Simulation summary

Calculations on a surface Ga atom (bonded to 3 O, and to O of the adsorbate; 1.3 Å below the adsorbate-free surface's top heavy atom) beside intact adsorbed hexafluoroacetylacetone (enol) on amorphous InGaZnO4 with 6.9 OH per nm² (coverage 0.86 per nm²) with r2SCAN+rVV10 (remark: one small patch, and a learned potential made the glass; the surface is metastable, as it has a lower form; at best metastable, as a reacted form is lower; a bond of the surface opens) yield a distance from Ga to its nearest bonded O neighbour of 1.83 Å, a maximum Ga–O bond length of 1.87 Å and a substrate–adsorbate bond distance d(Ga–O) of 1.90 Å.